Simulation summary

WC predicts that Li$_{2}$MgIn (space group Fm-3m) has a DOS within ~0.2 eV of E$_{F}$ of 0.303 states/eV per atom and an average band velocity magnitude at E$_{F}$ of 9.975 10⁵ m/s. DFT (PBEsol) predicts that ScGaN2 (space group P3m1) (+1.5% biaxial strain in the (0001) plane) has a volume of 12.9 Å³/atom.